| crystal | case | functional | remark | initial-state ΔBE(In 1s) vs. the In mean in the defect-free film [eV] | initial-state indium 1s core-electron binding energy minus that of the same atom without the defect [eV] |
|---|---|---|---|---|---|
| a-InZnO (In:Zn = 2:1) | In atom (bonded to 5 O; to 6 O without the defect; 2.54 Å from the defect) at interstitial H (charge -1; as H on metal; nearest metals In at 1.9 Å, In at 1.9 Å, In at 2.5 Å, In at 3.1 Å and In at 3.4 Å) | r2SCAN meta-GGA | not checked against measurements; a learned potential made the glass; the structure isn't a minimum in HSE06; usually not the lowest form at this charge; includes a lasting rearrangement of the glass; without the cell's charged background, about 0.2 eV higher per unit of positive charge; with the core hole its sign may differ | 0.25 | 0.38 |